Calculated properties

| Compound | Case | Theory | Remark | Result |
|---|---|---|---|---|
| hydroxyl-terminated monoclinic HfO2 (-111) (terminal OH: 2.3 nm⁻², bridging OH: 2.3 nm⁻², H2O: 2.3 nm⁻²) | surface O atom (bonded to H and 2 Hf; donating an H bond to O; 1.0 Å below the surface's top heavy atom; one of 3 alike) | HSE06 ΔSCF on r2SCAN+rVV10 geometries | its lab check passed, but had no case like this | O 1s XPS binding energy on the vacuum scale with single-line experimental calibration 536.34 eV; O 1s core-level shift with respect to the substrate line 1.61 eV |
| thermal ALD recipe for Ir on Ir(111) (Ir(Me-amd)(CO)2 pulse, purge, N2O pulse, purge) | doses: 10 Pa for 2 s then 100 Pa for 10 s, with 5 s purges, Me-amd: N,N'-dimethylacetamidinate | a mean-field microkinetic model on optB88-vdW//rev-vdW-DF2 (worse than guessing on published processes) | this model missed its lab check; the model has no sink for the precursor's carbon, so any that stays limits growth; no growth of Ir, with solid C favoured; that may be false, as this functional puts deposition too far uphill | net Ir GPC at 100 °C 0.11 atoms/nm² |
| gas-phase dissociation AsHPh → AsPh + H | - | r2SCAN-D4//ωB97X-D3(BJ) | not checked against measurements | ΔE_diss(0 K) 2.89 eV |
| gas-phase Cl-loss channel [C2H5Cl]⁺ → [C2H5]⁺ + Cl | parent molecule: chloroethane | ωB97M-V//ωB97X-D3(BJ) | not checked against measurements | energy of dissociation at 0 K 0.79 eV |
| wurtzite-type GaN with magnesium substituted on 16.7% and tantalum on 8.33% of the cation sites | fully relaxed, single Ga36Mg8Ta4N48 SQS, single domain | r2SCAN+rVV10 | - | clamped-ion piezoelectric constant e33 -0.81 C/m²; relaxed-ion minus clamped-ion piezoelectric constant e33 1.87 C/m²; frozen-ion elastic constant C33 420 GPa |
| amorphous WO3 with 4.1 OH per nm² (a model of tungsten's native oxide) versus amorphous SiO2 with 4.1 OH per nm² | initial uptake of bis(2,4-dimethylpentadienyl)ruthenium with no inhibitor, precursor at 10 Pa | transition-state theory on HSE06-D3(BJ)//r2SCAN+rVV10 (no better than guessing on published processes) | r2SCAN+rVV10 missed its lab check on sticking probabilities; first steps on ideal surfaces, not a film's selectivity; one patch of a glass that a learned potential made; the slab has a lower form; this approach missed its lab check on selectivity; uptake on SiO2 is rough | decades of uptake selectivity, oxidised W over SiO2, at 250 °C 8.3; decades of uptake selectivity, oxidised W over SiO2, at 350 °C 7.9 |
| aqueous cleavage of the Zn-O bond of Zn(OH)(H2O)2-OGa(OH)2(H2O) (a cluster model of an oxide of In, Ga, Zn or Sn, such as IGZO or ITO) by F⁻ | pathway with the entering group first bound to the metal, at 1 M etchant with 3 more explicit waters | ωB97M-V/C-PCM//B3LYP-D4 | this method missed its lab check; the metal has fewer neighbors than in many solids, so may react far more easily than its film; the metal may hold too few waters; ωB97M-V's barriers on metals are below measured ones; forms with a further bridge, which can be much lower, were left out | overall free-energy barrier ΔG‡ (25 °C, largest climb from the reactants or any earlier minimum) 26.7 kJ mol⁻¹; common logarithm of the transition-state theory (TST) rate per bond per second in 1 molar etchant at 25 °C 8.1 |
| hydroxylated rutile SnO2(110), with 4.7 terminal OH and 4.7 bridging OH per nm², after adsorbing 4.7 HF per nm² | 1.29 nm² cell | r2SCAN+rVV10 | sensitive to the slab's thickness | mean QTAIM (Bader) atomic charge of added H bonded to 1 O 0.61 e; mean length of the H-O bonds formed by added H with O coordination number 1 0.967 Å |
| pristine RuAl (110) facet | Cl atom (bonded to Mo) of intact adsorbed MoOCl4, adsorbate coverage of 1.00 per nm² | r2SCAN ΔSCF on r2SCAN+rVV10 geometries | its lab check passed, but had no case like this; at best metastable, as a reacted form is lower; a charge-transfer final state, so the main line may lie higher | Cl 2p3/2 core-electron binding energy (CEBE) from EF on a scale anchored to one measured line 197.68 eV |
| otherwise bare Si(001)-2×1 | band of the Ge-Cl stretch of Cl bonded to Ge (one mode per cell) at the reacting site before the step H* + Cl* → HCl(g) (at neighbouring atoms of two dimers in one row (Si-H and Ge-Cl)), A_cell = 2.4 nm² | r2SCAN+rVV10 | not checked against measurements; this method's intensities are noisy on Si and Ge, and weak ones by twofold or more | IR intensity per cell with the field normal to the surface 18 km/mol |
| an adlayer of NH on Mo/Si-terminated tetragonal MoSi2(110) | 1.25 nm² cell | r2SCAN+rVV10//rev-vdW-DF2 | not checked against measurements; the surface itself rearranges; may be too high, as it was run without spin | E_f per adsorbate at 11.2 nm⁻² (average, referenced to NH3(g) and H2(g)) -0.10 eV |
| a-SiO2 (4.1 OH/nm²) | HfCl4 adsorbed on a full inhibitor layer of tris(dimethylamino)(methyl)silane (bound by SiMe(NMe2)3 + H* → SiC5H15N2* + C2H7N; 1.4 per nm²), in-plane cell area 1.45 nm², pressure of the gas 10 Pa | transition-state theory on ωB97M-V//r2SCAN+rVV10 | not checked against measurements; one patch of a glass that a learned potential made; the slab has a lower form; with estimated vibrations | log10 θeq of the intact molecule at 250 °C, neglecting reactions -4.4 |
| a free-standing (011) film of 7 cation layers cut from polar orthorhombic (Pca21) Hf0.5Zr0.5O2 | polar axis c, Hf and Zr in alternate planes, bare | r2SCAN on r2SCAN+rVV10 geometries | not checked against measurements | parent-crystal ΔE vs. bulk monoclinic (P21/c) 54.6 meV per cation |
| amorphous oxide with a metal composition of In:Ga:Zn = 10:1:1 | O atom (bonded to 3 In and 1 Ga; 3.91 Å from the defect) at interstitial H (charge -1; as H on metal; nearest metals In at 1.8 Å, In at 2.1 Å, In at 2.9 Å, In at 2.9 Å and In at 3.2 Å) | DFT (r2SCAN) | not checked against measurements; a learned potential made the glass; usually not the lowest form at this charge; without the cell's charged background, about 0.2 eV higher per unit of positive charge; with the core hole its sign may differ | O 1s binding energy shift without final-state effects, relative to the O average in the defect-free film -0.51 eV; initial-state O 1s core-level binding energy shift relative to the same atom in the defect-free structure -0.12 eV |
| polar orthorhombic (Pca21) Hf0.5Zr0.5O2 with Si on 3.12% of the cation sites and uncompensated vacancies on 1.56% of the O sites | stress-free, one quasi-random Zr16Hf15SiO63 cell, single domain, axis 1 the long one and 3 along the polarization as counted from fluorite | DFT (r2SCAN) | not checked against measurements | d33 piezoelectric coefficient -1.1 pm/V; d31 piezoelectric coefficient -4.0 pm/V; d32 piezoelectric coefficient -2.7 pm/V; d15 piezoelectric coefficient -3.4 pm/V; d24 piezoelectric coefficient 7.9 pm/V; clamped-film piezoelectric coefficient d33,f along c -3.04 pm/V |
| the gas-phase dissociative electron attachment e⁻ + RhH(PF3)3 → Rh(PF3)3⁻ + H | - | ωB97M-V//ωB97X-D3(BJ) | not checked against measurements | 0 K thermochemical limit for the reaction 0.02 eV |